Simulation summary

With r2SCAN+rVV10, we obtain for AlSiAsSe [P3m1] an average Bader volume of Al of 7.2 Å3, an average Bader volume of Si of 20.9 Å3, an average Bader volume of As of 31.4 Å3 and an average Bader volume of Se of 36.6 Å3.